First-principles data

ZrNi4Cd (space group F-43m) by r2SCAN meta-GGA → bulk modulus B_0 180 GPa
orthorhombic BaBeO2 (space group Cmce) by HSE06 hybrid DFT → calculated min. direct gap 5.71 eV
Sr2Cd2P2Se (space group R-3m) by evGW0 from r2SCAN → evGW0 direct band gap 2.09 eV
Co2Ge3 (space group C2/c), (31-3) surface by r2SCAN meta-GGA → vacuum work function 4.62 eV
tetragonal LiGaSi2N4 (space group I-4), aluminum substitutional on silicon by the study of a defect (r2SCAN, against HSE06's band edges, with one trapped carrier's self-interaction removed) → mid-gap defect formation energy in the most favourable chemical-potential limit 1.08 eV
Rb4BaCaH8 (space group Pmna), (100) surface by r2SCAN meta-GGA → ionization potential (IP) 4.18 eV
triclinic EuGe16Te31 (space group P1) by HSEsol → calculated band gap 0.93 eV
cubic KBaHfNbO6 (space group F-43m), ion: H, by: interstitial, directions: 3 by a search for hops corrected in HSE06 (with a learned potential, which alone relaxed some or all structures) → 3D migration barrier of interstitial H (HSE06) 0.59 eV
triclinic Cs16Li16Co7BO32 (space group P1) by r2SCAN+U → E_f -1.66 eV atom⁻¹
cubic Sr32Te31 (space group Pm-3m), no spin by r2SCAN+rVV10 → crystal density 4.75 g/cc, atomisation energy per atom 4.22 eV atom⁻¹
hexagonal KNbTe2 (space group P63/mmc) by r2SCAN meta-GGA → bulk modulus B_0 47 GPa
MgCu2-type BaPd2(331) slab by r2SCAN meta-GGA → surface energy per unit area 0.91 J/m²
K2LaTh5O11N (space group P21/m) by HSE06 hybrid DFT → calculated band gap including spin-orbit coupling 3.94 eV, crystal density 7.97 g/cc, energy relative to competing phases 46 meV atom⁻¹
YOsAl2 (space group Cmcm) by r2SCAN meta-GGA → crystal density 7.20 g/cc, energy relative to competing phases 93 meV atom⁻¹, atomisation energy per atom 5.38 eV atom⁻¹, density of states at the Fermi energy 0.71 per eV per atom
tetragonal Ba12TiO8(O2)6 (space group I4/mmm) by r2SCAN meta-GGA → calculated band gap 1.84 eV
tetragonal VAl2Ge(112) slab (space group I4/mmm), slab: large by RPBE → ΔE_Cl (RPBE) -0.94 eV, energy of adsorption of OH (GGA-RPBE) -0.88 eV, difference in adsorption energy (Cl minus OH) calculated with the RPBE functional -0.06 eV
orthorhombic Ag2BiCuAl4O12 (space group Immm), neutral oxygen vacancy defect, O-rich by r2SCAN meta-GGA → energy of formation 2.20 eV
tetragonal CsRbSrSnO4 (space group I-4) by HSE06 hybrid DFT → calculated band gap 4.19 eV
monoclinic Cu5ZnRuV6O23 (space group P21) by r2SCAN+U+rVV10 → net spin moment 0.00 μB per atom
tetragonal Zn4PSeSBr (space group I-4) by HSE06 hybrid DFT → cell volume per atom 22.6 Å3/atom
GeS2 (space group I-42d), Ga on Ge's site by the study of a defect (r2SCAN, against HSE06's band edges, with one trapped carrier's self-interaction removed) → dopant formation energy at mid-gap 0.63 eV
AgCr2F7 (space group Imma) by r2SCAN meta-GGA → crystal density 4.13 g/cc, energy relative to competing phases 22 meV atom⁻¹, atomisation energy per atom 4.31 eV atom⁻¹
rhombohedral Ca9Pt6H (space group R-3) by r2SCAN meta-GGA → cell volume per atom 23.1 Å3/atom
MgZn2-type PrOs2(10-12) slab by r2SCAN+rVV10 → vacuum work function 3.19 eV
Hf2MnCo5B2 (space group P4/mbm) by r2SCAN meta-GGA → crystal density 10.66 g/cc, energy relative to competing phases 0 meV atom⁻¹, atomisation energy per atom 5.67 eV atom⁻¹, density of states at the Fermi energy 0.27 per eV per atom
cubic tribarium tungstate (space group Fm-3m) by HSE06 hybrid DFT → calculated band gap 4.11 eV
orthorhombic strontium zirconate (space group Pnma) by r2SCAN meta-GGA → shallow-donor binding energy in the hydrogenic effective-mass approximation 12.83 meV, effective donor Bohr radius a_D 15.6 Å, static dielectric constant for point-charge screening 35.6
monoclinic HfSnS4 (space group P2/m) by r2SCAN+rVV10 → cell volume per atom 22.9 Å3/atom
triclinic Sb3AsS4Br4 (space group P1) by HSE06 hybrid DFT → calculated band gap 2.42 eV
orthorhombic CaBi2O6 (space group Pnma) by r2SCAN meta-GGA → cell volume per atom 13.9 Å3/atom
trigonal Li2Rh3Sn(20-21) slab (space group P-3m1) by r2SCAN+rVV10 → surface energy per unit area 1.86 J/m²
monoclinic InAl2P3 (space group Cc) by r2SCAN meta-GGA → cell volume per atom 22.1 Å3/atom